Simulation summary

ZnCd₂MgS₄ (Pm), Cuᵢ (q = 0) defect, simulation box of 32 atoms
functional: DFT (PBEsol)
theoretical largest gap near EF: 1.263 eV
theoretical HOMO-LUMO energy gap ΔEHL: 0.000 eV

Al2PSb (P3m1)
functional: r2SCAN meta-GGA
theoretical band gap: 0.75 eV